amorphous zinc tin indium oxide (Sn/(Zn+Sn+In) = 0.33, In/(Zn+Sn+In) = 0.29) was studied in r2SCAN+rVV10 (remark: a learned potential made the glass), where its dens. equals 6.44 g/cm3.
Within r2SCAN, amorphous Fe0.87P0.13 (remark: a learned potential made the glass; this method failed its lab check) is found to have a κph at 300 K of 0.91 W m-1 K-1.
amorphous As44Sb17Si9Se30 was studied in r2SCAN+rVV10 (remark: a learned potential made the glass), where its dens. equals 4.74 g/cm3.
amorphous Sb22Ge8S70 was studied in r2SCAN+rVV10 (remark: a learned potential made the glass), where its high-frequency dielectric constant ε∞ equals 6.76 and its ε_static equals 15.1.
Within r2SCAN+D3, amorphous Te0.51As0.34Ge0.15 (remark: a learned potential made the glass) is found to have a computed gap without tail states of 1.055 eV.
Within r2SCAN+rVV10, amorphous Al0.76Ta0.24Ox (remark: a learned potential made the glass) is found to have a minimum thermal conductivity κ_min at 300 K from the Cahill model of 1.2 W m-1 K-1, a Cahill minimum lattice thermal conductivity κ_min at high temperature of 1.4 W m-1 K-1, a longitudinal acoustic velocity of 6.20 km/s and a transverse acoustic velocity of 3.37 km/s.
Within r2SCAN+rVV10, amorphous Zr50Bi30Pb20 oxide (remark: a learned potential made the glass; this method failed its lab check; its conductivities tend to be low) is found to have an Allen–Feldman thermal conductivity κAF at T = 100 K of 0.285 W m-1 K-1, an Allen–Feldman thermal conductivity κAF at T = 150 K of 0.397 W m-1 K-1, an Allen–Feldman thermal conductivity κAF at T = 200 K of 0.479 W m-1 K-1, an Allen–Feldman thermal conductivity κAF at T = 250 K of 0.535 W m-1 K-1, an Allen–Feldman thermal conductivity κAF at T = 400 K of 0.621 W m-1 K-1 and an Allen–Feldman thermal conductivity κAF at T = 500 K of 0.646 W m-1 K-1.
Within HSE06, Os on In's site in amorphous InGaZnO4 (mean over sites) (remark: this method failed its lab check; a learned potential made the glass) is found to have a (3+/2+) level relative to the valence band maximum of 0.92 eV, a (3+/2+) level's depth below the conduction band minimum of 1.77 eV, a (2+/+) level relative to the valence band maximum of 2.11 eV and a (2+/+) level's depth below the conduction band minimum of 0.59 eV.
amorphous indium zinc tin oxide (Zn/(In+Zn+Sn) = 0.36, Sn/(In+Zn+Sn) = 0.12) was studied in r2SCAN+rVV10 (remark: a learned potential made the glass), where its high-frequency dielectric constant ε∞ equals 4.47 and its ε_static equals 16.0.
amorphous Ta0.71Si0.24Ga0.05Ox was studied in r2SCAN+rVV10 (remark: a learned potential made the glass), where its minimum thermal conductivity κ_min at 300 K from the Cahill model equals 0.72 W m-1 K-1, its Cahill minimum lattice thermal conductivity κ_min at high temperature equals 0.77 W m-1 K-1, its longitudinal acoustic velocity equals 3.83 km/s and its transverse acoustic velocity equals 2.15 km/s.
amorphous As15Se51Te34 was studied in r2SCAN+rVV10 (remark: a learned potential made the glass), where its harmonic phonon specific heat at 500 K equals 0.259 kJ/(kg K) and its harmonic phonon specific heat at 600 K equals 0.260 kJ/(kg K).
Within r2SCAN+rVV10, amorphous Sn0.64Ga0.27Mg0.09Ox (remark: a learned potential made the glass) is found to have a dens. of 6.06 g/cm3.
Within r2SCAN+rVV10, amorphous Zn0.48Mg0.3In0.12Ga0.1Ox (remark: a learned potential made the glass; this method failed its lab check; its conductivities tend to be low) is found to have a harmonic Allen-Feldman heat conductivity at 300 K of 0.820 W m-1 K-1 and a thermal diffusivity at 300 K of 0.309 mm²/s.
amorphous Al0.53B0.4Si0.07Ox was studied in r2SCAN+rVV10 (remark: a learned potential made the glass), where its harmonic phonon specific heat at 500 K equals 1.08 kJ/(kg K) and its harmonic phonon specific heat at 600 K equals 1.16 kJ/(kg K).
amorphous Si0.61Y0.39Ox was studied in r2SCAN+rVV10 (remark: a learned potential made the glass), where its harmonic phonon specific heat at 500 K equals 0.718 kJ/(kg K) and its harmonic phonon specific heat at 600 K equals 0.756 kJ/(kg K).
amorphous Si30Ge20Se31Te19 was studied in r2SCAN+rVV10 (remark: a learned potential made the glass), where its harmonic phonon specific heat at 500 K equals 0.335 kJ/(kg K) and its harmonic phonon specific heat at 600 K equals 0.339 kJ/(kg K).
amorphous Si0.51Al0.38P0.11Ox was studied in r2SCAN+rVV10 (remark: a learned potential made the glass), where its harmonic phonon specific heat at 500 K equals 0.981 kJ/(kg K) and its harmonic phonon specific heat at 600 K equals 1.04 kJ/(kg K).
amorphous Se0.37As0.31Ge0.24Te0.08 was studied in r2SCAN+rVV10 (remark: a learned potential made the glass; this method failed its lab check; its conductivities tend to be low), where its Allen–Feldman thermal conductivity κAF at T = 600 K equals 0.151 W m-1 K-1.
Within r2SCAN+rVV10, amorphous silicon strontium magnesium oxynitride (Si0.79Sr0.16Mg0.05O0.648N0.761) (remark: a learned potential made the glass; this method failed its lab check; its conductivities tend to be low) is found to have an Allen–Feldman thermal conductivity κAF at T = 600 K of 1.17 W m-1 K-1.
amorphous silicon-boron-carbon (70 at.% Si, 13 at.% B and 17 at.% C, density 2.314 g/cm³) was studied in r2SCAN+rVV10 (remark: a learned potential made the glass), where its harmonic phonon specific heat at 500 K equals 0.942 kJ/(kg K) and its harmonic phonon specific heat at 600 K equals 0.979 kJ/(kg K).
amorphous silicon boron oxynitride (Si0.79B0.21O1.286N0.406) was studied in r2SCAN+rVV10 (remark: a learned potential made the glass; the cells have voids), where its harmonic phonon specific heat at 100 K equals 0.247 kJ/(kg K), its harmonic phonon specific heat at 150 K equals 0.400 kJ/(kg K), its harmonic phonon specific heat at 200 K equals 0.533 kJ/(kg K), its harmonic phonon specific heat at 250 K equals 0.648 kJ/(kg K), its harmonic phonon specific heat at 300 K equals 0.747 kJ/(kg K) and its harmonic phonon specific heat at 400 K equals 0.901 kJ/(kg K).
Within r2SCAN+rVV10, amorphous Sn0.69Zn0.25Ga0.06Ox (remark: a learned potential made the glass) is found to have a high-frequency dielectric constant ε∞ of 4.28 and an ε_static of 15.1.
Within r2SCAN+rVV10, amorphous hafnium-oxygen (33.3 at.% Hf and 66.7 at.% O) (remark: a learned potential made the glass) is found to have a minimum thermal conductivity κ_min at 300 K from the Cahill model of 0.91 W m-1 K-1, a Cahill minimum lattice thermal conductivity κ_min at high temperature of 1.0 W m-1 K-1, a longitudinal acoustic velocity of 4.78 km/s and a transverse acoustic velocity of 2.41 km/s.
amorphous hafnium scandium silicon aluminum oxynitride (Hf0.52Sc0.24Si0.17Al0.07O0.738N0.738) was studied in r2SCAN+rVV10 (remark: a learned potential made the glass), where its minimum thermal conductivity κ_min at 300 K from the Cahill model equals 1.0 W m-1 K-1, its Cahill minimum lattice thermal conductivity κ_min at high temperature equals 1.2 W m-1 K-1, its longitudinal acoustic velocity equals 5.37 km/s and its transverse acoustic velocity equals 2.85 km/s.
amorphous Se0.48Te0.47Sb0.05 was studied in r2SCAN+rVV10 (remark: a learned potential made the glass; its conductivities tend to be high), where its minimum thermal conductivity κ_min at 300 K from the Cahill model equals 0.23 W m-1 K-1, its Cahill minimum lattice thermal conductivity κ_min at high temperature equals 0.24 W m-1 K-1, its longitudinal acoustic velocity equals 2.13 km/s and its transverse acoustic velocity equals 1.14 km/s.
amorphous Si72Ca28 oxide was studied in r2SCAN+rVV10 (remark: a learned potential made the glass), where its harmonic phonon specific heat at 100 K equals 0.283 kJ/(kg K), its harmonic phonon specific heat at 150 K equals 0.434 kJ/(kg K), its harmonic phonon specific heat at 200 K equals 0.555 kJ/(kg K), its harmonic phonon specific heat at 250 K equals 0.653 kJ/(kg K), its harmonic phonon specific heat at 300 K equals 0.733 kJ/(kg K) and its harmonic phonon specific heat at 400 K equals 0.852 kJ/(kg K).
Within r2SCAN, amorphous Ni32Fe30Ta20P18 (remark: a learned potential made the glass; this method failed its lab check) is found to have a κph at 300 K of 0.60 W m-1 K-1.
Within r2SCAN+rVV10, amorphous Ge0.5Se0.38Te0.12 (remark: a learned potential made the glass) is found to have a harmonic phonon specific heat at 500 K of 0.301 kJ/(kg K) and a harmonic phonon specific heat at 600 K of 0.302 kJ/(kg K).
amorphous Co68B32 was studied in r2SCAN (remark: a learned potential made the glass), where its dens. equals 8.03 g/cm3.
Within r2SCAN+rVV10, amorphous La0.59Hf0.31Pb0.05Te0.05Ox (remark: a learned potential made the glass) is found to have a minimum thermal conductivity κ_min at 300 K from the Cahill model of 0.71 W m-1 K-1, a Cahill minimum lattice thermal conductivity κ_min at high temperature of 0.76 W m-1 K-1, a longitudinal acoustic velocity of 4.24 km/s and a transverse acoustic velocity of 2.18 km/s.
amorphous As13Sb10Te53Se24 was studied in r2SCAN+rVV10 (remark: a learned potential made the glass), where its dens. equals 5.41 g/cm3.
Within r2SCAN, amorphous Fe0.78B0.12Nb0.1 (remark: a learned potential made the glass; this method failed its lab check) is found to have a κph at 300 K of 0.84 W m-1 K-1.